Simulation summary

We ran PET-OMat-S (machine-learned potential) on a neutral Zr-on-Nb antisite in ZrNbCN (R3m) (28-atom cell, from the pure elements) and found that its formation energy is -1.3 eV.
We ran MACE-MPA-0 (machine-learned potential) on a neutral F vacancy in InF3 (R-3c) (32-atom cell, In-rich) and found that its formation energy is 0.6 eV.
When a $\mathrm{Ge_{Pb}}^{0}$ center in rhombohedral PbGeO$_{3}$ (R3c, #161) (30-atom cell, chemical potentials of the pure elements) is calculated with DFT (LDA) (remark: doubtful: it includes the strain energy of another functional's geometry), the formation energy is 1.0 eV.
When a $\mathrm{V_{S}}^{0}$ center (site 3 of 4) in trigonal TaW$_{3}$S$_{4}$Se$_{4}$ (P3m1, #156) (36-atom cell, chemical potentials of the pure elements) is calculated with PET-OMat-S (machine-learned potential) (remark: doubtful: it includes the strain energy of another functional's geometry), the formation energy is 3.2 eV.